Simulation summary

indium phosphide, H interstitial defect (Hᵢ), defects of charge +1 at 1 × 10²⁰ cm⁻³, no scattering by free electrons or holes by PBEsol (partly with r2SCAN force constants) + T-matrix and Boltzmann transport (remark: the same calculation in r2SCAN missed its lab check on dopants that give free carriers; the defect's scattering is probably a little low; rough, as an atom is too loosely held to be harmonic) => lattice thermal conductivity at 300 K (free paths limited by boundaries to 20 nm) 3.51 W/(m K), lattice thermal conductivity at 300 K (free paths limited by boundaries to 100 nm) 6.90 W/(m K), lattice thermal conductivity at 300 K (free paths limited by boundaries to 1000 nm) 11.1 W/(m K)
H-covered Si(001)-2×1, with one Sn atom just under the site, reaction H* + H* → H2(g) (recombinative desorption) at the two atoms of one dimer (Si-H and Si-H), 2.36 nm² cell by r2SCAN+rVV10 => zero-point correction to the activation barrier -0.10 eV, zero-point correction to the reaction energy (to the separated products) -0.16 eV
low-cristobalite SiO₂ (101) facet terminated by single silanols at 4.9/nm², surface O atom (bonded to Si, and to Mo of the adsorbate; 0.4 Å below the adsorbate-free surface's top heavy atom) beside the adsorbed product of the step O-MoCl4* + H2S → O-MoCl3(SH)* + HCl (earlier: MoCl5 binds at O-H and loses Cl as HCl), surface concentration Γ = 0.61 nm⁻² by HSE06 ΔSCF on r2SCAN+rVV10 geometries (remark: its lab check passed, but had no case like this; the product may have lower forms) => core-level O 1s binding energy (from the vacuum level of the adsorbate-free surface, calibrated to one measured line) 538.22 eV, core-level O 1s binding-energy shift (relative to the substrate's own line) 0.27 eV
gas-phase reaction SiCl3(OiPr) → SiHCl3 + Me2CO by PBE0-D3(BJ) => magnitude of the transition state's imaginary frequency 463 cm-1, C-H distance in the transition state (breaking bond) 1.687 Å, Si-O distance in the transition state (breaking bond) 1.907 Å, Si-H distance in the transition state (forming bond) 1.554 Å
bare Cu(111), surface Cu atom (bonded to 9 Cu, and to C of the adsorbate; 0.1 Å above the adsorbate-free surface's top heavy atom; one of 6 alike) beside reacted InMe3 (split into CH3In (on Cu) and 2 × CH3 (on Cu)), coverage 1.14 per nm² by r2SCAN ΔSCF on r2SCAN+rVV10 geometries (remark: its lab check passed, but had no case like this; other products may be lower) => core-level Cu 2p3/2 binding energy (from the Fermi level, calibrated to one measured line) 932.62 eV, core-level Cu 2p3/2 binding-energy shift (relative to the substrate's own line) -0.18 eV, initial-state part of the Cu 2p3/2 shift (relative to the substrate's own line) -0.22 eV, final-state (screening) part of the Cu 2p3/2 shift (relative to the substrate's own line) 0.04 eV
N2O adsorbed on bare CoSi2(111), ending in a Si-Co-Si trilayer, coverage 0.91 per nm², intact by r2SCAN+rVV10 (remark: at best metastable, as a reacted form is lower in r2SCAN+rVV10) => deformation energy of the surface 0.16 eV, deformation energy of the adsorbate 3.91 eV, interaction energy of the deformed adsorbate and surface -5.65 eV, nonlocal dispersion term of the adsorption energy -0.23 eV, zero-point energy change on adsorption 0.01 eV, highest harmonic wavenumber of the adsorbate 1402 cm-1
a-Ga₂O₃, one He atom, guest stationary in the most stable position of one cell, its centre 2.43 Å from the nearest atom of the empty glass, nearest guest–host pair He–O at 2.50 Å by r2SCAN+rVV10 (remark: a learned potential made the glass) => harmonic wavenumber of the guest with the glass held still (highest mode) 320 cm-1, harmonic wavenumber of the guest with the glass held still (2nd highest mode) 230 cm-1, harmonic wavenumber of the guest with the glass held still (3rd highest mode) 190 cm-1
wurtzite AlN co-doped with Zn (12.5% of cation sites) and W (4.17% of cation sites), 0 GPa, Al₄₀Zn₆W₂N₄₈ quasirandom supercell, single configuration, one polar domain by DFT (r2SCAN) (remark: not checked against measurements) => piezoelectric constant e33 1.49 C/m², piezoelectric constant e31 -0.53 C/m², piezoelectric constant e15 -0.27 C/m², piezoelectric constant e31,f of a clamped film -1.02 C/m²
otherwise clean Ge(001)-2×1, reaction Br* + H* → HBr(g) (recombinative desorption) at the two atoms of one dimer (Ge-Br and Ge-H), 2.56 nm² cell by HSE06-D3(BJ)//r2SCAN+rVV10 (remark: not checked against measurements) => reaction energy (to the separated products) 2.10 eV
single gas-phase pair of neutral Na and Tc atoms, lowest-energy state found, classical scattering from the repulsive branch, as a function of c.m. collision energy by scalar-relativistic MP2 (remark: not checked against measurements; less sure, as one determinant describes the pair poorly) => momentum-transfer cross section (at 100 eV) 3.42 Å², momentum-transfer cross section (at 300 eV) 1.94 Å², momentum-transfer cross section (at 1000 eV) 0.959 Å², momentum-transfer cross section (at 3000 eV) 0.453 Å²
amorphous InGaZnO4 of low density (4.75 g/cm³), In atom (bonded to 5 O at 2.06 to 2.37 Å), defect-free, quenched sample 6 by LAK on r2SCAN geometries (remark: such values missed their lab check, which had only other elements; a learned potential made the glass) => quadrupole coupling C_Q of ¹¹⁵In -170 MHz
amorphous Si₃N₄ surface with 4.3 NH₂ nm⁻² and 4.3 NH nm⁻², reaction N-H* + Hf(NMe2)4 → N-Hf(NMe2)3* + HNMe2 (Hf(NMe2)4 = tetrakis(dimethylamido)hafnium) at a full inhibitor layer of acetylacetone (enol) (bound by Hacac + NH2* → C5H7O2* + NH3; 3.4 per nm²), cell footprint 1.16 nm², gas pressure set to 10 Pa by transition-state theory on rev-vdW-DF2//r2SCAN+rVV10 (remark: not checked against measurements; from a constrained structure, not a true saddle; its edge-sharing tetrahedra may be unusually reactive; one patch of a glass that a learned potential made; the slab has a lower form; with estimated vibrations) => log10 of the rate constant of the reaction from the adsorbed state in s⁻¹ (250 °C) -44.7